Computed values

1. Po6Tl2U3 in C2/m: r2SCAN+rVV10 Fermi-level DOS including spin-orbit effects 0.41 per eV per atom
2. HgO12Tl4U3 in Im-3m: DFT-r2SCAN occupation n_6d per U atom 1.8, uranium 6d band centre (filled states only, valence band top at zero) -3.70 eV, occupation n_5f per U atom 2.5, uranium 5f band centre (filled states only, valence band top at zero) -2.07 eV, occupation n_2p per O atom 4.6, oxygen 2p band centre (filled states only, valence band top at zero) -2.25 eV
3. BrLaTe in Pnma: r2SCAN+rVV10 occupation n_5d per La atom 1.8, occupation n_4f per La atom 0.2, lanthanum 4f band centre (filled states only, valence band top at zero) -1.81 eV, occupation n_5s per Te atom 1.7, tellurium 5s band centre (filled states only, valence band top at zero) -10.18 eV, occupation n_5p per Te atom 4.6
4. C16H13N3O6S in P-1: r2SCAN+rVV10 avg. Bader charge (C) 0.23 e, avg. Bader charge (H) 0.14 e, avg. Bader charge (O) -1.04 e, avg. Bader charge (N) -0.81 e, avg. Bader charge (S) 3.15 e
5. La3OSn in Imm2: r2SCAN+rVV10 compression modulus 56 GPa
6. In12Mn in Im-3: DFT-r2SCAN G 11.7 GPa, E-modulus 32.3 GPa, Poisson coefficient 0.38, ρ_calc 7.36 g/cm³, bulk modulus −V(∂P/∂V) 43.3 GPa, A^U 0.00
7. C4H10CaN2O10 in C2/c: r2SCAN+rVV10 d_NN(O–H) 0.98 Å, d_NN(C–H) 1.09 Å, d_NN(O–N) 1.22 Å, d_NN(Ca–O) 2.34 Å
8. GdBiCu2O2Se2 in P4mm, 155Gd Mössbauer spectrum: DFT-r2SCAN Gd IS (vs. SmPd3 source) 0.53 mm/s, gadolinium nuclear quadrupole coupling e²Qq 4.34 mm/s, gadolinium electric field gradient (V_zz) 9.86 ×10²¹ V/m², EFG asymmetry (Gd) 0.00
9. Au2BaBiSb in P2_1/m: r2SCAN+rVV10 volume per atom 27.4 Å³/atom
10. La2NiFeO6 in C2/m: DFT-HSE06 calculated VBM–CBM gap 0.00 eV
11. Al8Hf3Zr in R3m: DFT-r2SCAN ΔH_f -0.53 eV per atom
12. MnInCl2F in P4/mmm: DFT-HSE06 calculated minimum direct band gap 2.49 eV
13. CuIn5Te8 in P-42m: r2SCAN+rVV10 shifted to the HSE06 gap calculated absorption threshold measured from the band-gap energy 0.06 eV, energy at which direct absorption first reaches 10 per micrometre 2.07 eV, direct-transition absorption coefficient α(589 nm) 14 per μm, ideal solar conversion efficiency of a 0.5 micron thick PV cell without phonon-assisted absorption 29.9 %
14. Ca2Pd2Sr in P4/mbm: DFT-r2SCAN absorptive part of the interband relative permittivity at 3 eV 6.4, absorptive part of the interband relative permittivity at 5 eV 3.5
15. GeMnOS in Pbca: DFT-r2SCAN avg. Bader charge (Mn) 1.22 e, avg. Bader charge (Ge) 1.16 e, avg. Bader charge (O) -1.29 e, avg. Bader charge (S) -1.10 e
16. Ni3PtV2 in Pmm2: DFT-r2SCAN ΔH_f -0.33 eV per atom
17. ScSnTe3 in P21/m: r2SCAN+rVV10 plasma frequency 1.77 eV, root-mean-square Fermi velocity 2.55 ×10⁵ m/s, resistivity–mean free path product (ρλ) 43.7 ×10⁻¹⁶ Ω m², smallest principal plasma frequency 1.07 eV, maximum Drude plasma frequency 2.30 eV, resistivity–mean free path product along the best axis 26.9 ×10⁻¹⁶ Ω m²
18. Cu3F12Li4Sr in Im-3: r2SCAN+U d_NN(Cu–F) 1.91 Å, d_NN(Li–F) 1.99 Å, d_NN(Sr–F) 2.64 Å
19. HfMnRh2 in Fm-3m: DFT-r2SCAN volume-normalized absorption cross section of a small nanosphere in water (400–700 nm) 14 μm²/μm³, volume-normalized absorption cross section of a small nanosphere in water (700–1350 nm) 5.4 μm²/μm³
20. La2CuFeO6 in P21/c: r2SCAN+U calculated VBM–CBM gap 0.60 eV
21. GeIrMn2 in P4/mmm: DFT-r2SCAN ⟨V_Bader⟩(Mn) 10.7 Å³, ⟨V_Bader⟩(Ir) 19.9 Å³, ⟨V_Bader⟩(Ge) 15.0 Å³
22. CrNi2Se4 in P-1: DFT-r2SCAN occupation n_3d per Ni atom 8.6, mean energy of the filled nickel 3d states measured from the Fermi level -2.62 eV, occupation n_3d per Cr atom 4.8, mean energy of the filled chromium 3d states measured from the Fermi level -2.52 eV, occupation n_4p per Se atom 4.6, mean energy of the filled selenium 4p states measured from the Fermi level -3.64 eV
23. CuO4Se in P-1: DFT-HSE06 calculated minimum direct band gap 4.13 eV
24. SrVO3 in Cmcm: r2SCAN+U V atomic magnetic moment μ(V) 0.74 μ_B